Computed values

Crystal  Space group  Theory  Remark  ΔE_mix vs. P-43n Ag3AsO4 and P-43n Ag3SbO4 [meV per atom]
Ag6SbAsO8  P23  vdW-DF3-opt1  doubtful: the cell and its end members may not have kept one structure  4.319